Computed values

At the r2SCAN+rVV10 level, Rb2SiOS2 (C2/m) shows a mean electron mass of 0.40 m_e.
At the r²SCAN level, CaVTeO6 (P-31c) shows a mean electron mass of 5.10 m_e.
At the r²SCAN level, ZnAl2S4 (I-4) shows a mean electron mass of 0.46 m_e.
At the r2SCAN+U level, AgNiScF6 (P-31c) shows a mean electron mass of 0.61 m_e.
At the r²SCAN level, Ag2Al2GeO6 (C2/m) shows a mean electron mass of 0.54 m_e.
According to r²SCAN, InCrO4Cl (C2/m) has a mean electron mass of 2.80 m_e.
According to r²SCAN, Na4H3Cl (R-3m) has a mean electron mass of 0.56 m_e.
According to r²SCAN, Y3MnInS7 (P6_3) has a mean electron mass of 2.30 m_e.
According to r²SCAN, K3LaGe2O7 (P6_3/mmc) has a mean electron mass of 0.57 m_e.
According to r²SCAN, PbRhTeO6 (P-31c) has a mean electron mass of 6.10 m_e.
According to r2SCAN+rVV10, AgC4NH3I (P-1) has a mean electron mass of 4.50 m_e.
According to r2SCAN+rVV10, C10H16O3 (P21) has a mean electron mass of 16.00 m_e.
At the r2SCAN+rVV10 level, SrSc2Te4 (Pnma) shows a mean electron mass of 0.58 m_e.
According to r²SCAN, Sr2MnN3 (Cmce) has a mean electron mass of 1.80 m_e.
According to r²SCAN, Sr2TeF2 (I4/mmm) has a mean electron mass of 1.10 m_e.
According to r²SCAN, Mg2ZnSnF8 (Cmmm) has a mean electron mass of 0.75 m_e.